Simulation summary

- GeS2 (P21/c), on the lattice of SiS2: HSE06+D3 mean NN distance 2.207 angstrom, average nearest-neighbor distance at the 4-coordinate Ge site 2.212 angstrom
- Ca1 La2 O6 Rh1 (R-3, No. 148): PBEsol spin polarization P close to the Fermi level -84.34 %, maximum local spin moment 0.539 Bohr magnetons